First-principles data

| Formula | Space group | System | Method | Remark | Result |
|---|---|---|---|---|---|
| ordered Mg₀.₅Hg₀.₅Se | No. 156 | fluorine at the selenium position, Wyckoff site 1b, x = 1/3, y = 2/3, z = 0.11 | r2SCAN+rVV10 with HSE06 band edges | further charges may be stable | transition level (+/-) above E_v 1.05 eV; transition level (+/-) below E_c 0.10 eV |
| AlAs | - | interstitial titanium (Tiᵢ) diffusion, charge state +1, unpaired electrons: 3 | DFT (r2SCAN) | - | migration barrier for 3D diffusion 1.96 eV |
| ZrOS | No. 198 | sulfur antisite on the oxygen site | r2SCAN with HSE06 band edges | further charges may be stable | no. of unpaired electrons for defect charge +4 0.00; no. of unpaired electrons for defect charge +2 0.00; no. of unpaired electrons for defect charge +1 1; no. of unpaired electrons for defect charge 0 0.00 |
| MgZnSe2 | R3m | Al on Zn's site, in the growth that favours it most | r2SCAN+rVV10 with HSE06 band edges | - | defect formation energy ΔH_D,q (q = +1, E_F = E_V) -1.80 eV; defect formation energy ΔH_D,q (q = 0, E_F = E_V) 0.93 eV; defect formation energy ΔH_D,q (q = -1, E_F = E_V) 4.43 eV |
| cubic Y₂O₃ | No. 206 | defect pair of fluorine at the oxygen position and a vacancy on the yttrium sublattice | PBE0 | - | E_bind ((F_O–V_Y)′′ formed from F_O• + V_Y′′′, positive means attraction) 1.50 eV |
| SrLa2PtO5 | P4/mbm | O vacancy, site 2b at 0 0 0.5 | hybrid DFT (HSE06) | further charges may be stable; The perfect crystal gains by a distortion that a defect or a carrier set off in another calculation, so it is probably unstable at 0 K, and these numbers are for the undistorted form | transition level (2+/0) above E_v 1.57 eV; transition level (2+/0) below E_c 2.26 eV |
| L12 VRh₃ (111) surface | - | VRh₃-terminated, with VRh₃ beneath | DFT (r2SCAN) | - | work function Φ 5.05 eV |
| monoclinic HfO2 | P21/c | Zr on Hf's site next to a vacancy of Hf | PBE0 | the host may rearrange around Zr_Hf–v_Hf(-1); Zr_Hf–v_Hf(-4) may not be converged | transition level (-/4-) above E_v 2.47 eV |